Simulation summary

compound & symmetry & system & theory & remark & result & observed \\
\hline
CePtSi & I41md & at 4.5 GPa & hybrid DFT (HSE06) & - & density of states within about 0.2 eV of the Fermi level 0.763 states/eV per atom & - \\
Ta3Cr3C2N4 & P3m1 & - & DFT-PBEsol & - & formation energy -0.6 eV per atom & - \\
rhombohedral BiFeO3 & R3c & +6.75% shear strain between [1-100] and [0001] & r2SCAN+rVV10 & - & largest spin moment on one atom 3.949 μB & unstrained BiFeO3 (perovskite, R3c): ordered moment = 3.7 μB (for Fe, neutron diffraction) \\
W & I4/mmm & - & DFT (LDA) & - & density of states within about 0.4 eV of the Fermi level 0.784 states/eV per atom & - \\
SrAuZn2Ga & I4mm & - & rev-vdW-DF2 & - & density of states within about 0.2 eV of the Fermi level 0.481 states/eV per atom & - \\
ordered Sn$_{0.2}$Ge$_{0.8}$Se$_{0.4}$Te$_{0.6}$ & R3m & - & DFT-PBEsol & - & volume 25 Å³ per atom & - \\
TaW$_3$ intermetallic & Immm & under biaxial strain of +3% in the (100) plane & EV93 & - & density of states within about 0.2 eV of the Fermi level 0.413 states/eV per atom; mean Fermi velocity 6.776 10⁵ m/s & - \\
body-centered cubic V & - & under biaxial strain of +2% in the (111) plane & DFT (r2SCAN) & - & lattice constant a 2.983 Å; density 6.392 g/cm³; mean distance to the nearest neighbour 2.475 Å; shortest distance from V to its first shell of neighbours 2.475 Å; longest distance from V to its first shell of neighbours 2.618 Å; strain normal to the (111) plane -4.199 % & unstrained V (Im-3m): density = 6120 kg/m³ (323 K); unstrained V (cI2, Im-3m): a = 3.028 Å \\
iron germanide (Fe$_{13}$Ge$_3$) & Pm-3m & -1.5% [111] uniaxial strain & DFT-PBEsol & doubtful & energy relative to the unstrained cell 2.835 meV/atom & - \\
C10H24Cu2N4O8 & P-1 & at 8 GPa & DFT (LDA) & not the ground state & largest spin moment on one atom 0.000 μB & - \\
CsAsF$_4$ & C2 & - & hybrid DFT (HSE06) & - & formation energy -2.5 eV per atom & - \\
rubidium niobium oxide (Rb$_3$NbO$_4$) & I-42m & under biaxial strain of +4.5% in the (100) plane & hybrid DFT (HSE06) & - & mean electron effective mass 0.60 electron masses & - \\